- amorphous-phase InGaZnO$_4$, Ga atom (bonded to 5 O; to 4 O without the defect; 3.14 Å from the defect) at an O vacancy (charge +2; the missing O was bonded to 2 In and 2 Zn; nearest metals Zn at 2.0 Å, In at 2.2 Å, In at 2.5 Å, Zn at 2.6 Å and Ga at 3.1 Å): r²SCAN (remark: not checked against measurements; a learned potential made the glass; includes a lasting rearrangement of the glass; without the cell's charged background, about 0.2 eV higher per unit of positive charge; with the core hole its sign may differ) initial-state Ga 1s core-level binding energy shift relative to the Ga average in the defect-free film 0.41 eV, Ga 1s BE shift (initial state only, same atom, defective minus pristine) 0.10 eV
- non-crystalline In–Ga–Zn oxide with [In]:[Ga]:[Zn] = 2:1:2, Ga atom (bonded to 4 O; 3.71 Å from the defect) at an O vacancy (charge 0; the missing O was bonded to 3 In; nearest metals In at 1.8 Å, In at 1.9 Å, In at 2.5 Å, In at 3.2 Å and Zn at 3.5 Å): r²SCAN (remark: not checked against measurements; a learned potential made the glass; with the core hole its sign may differ) initial-state Ga 1s core-level binding energy shift relative to the Ga average in the defect-free film 0.12 eV, Ga 1s BE shift (initial state only, same atom, defective minus pristine) 0.00 eV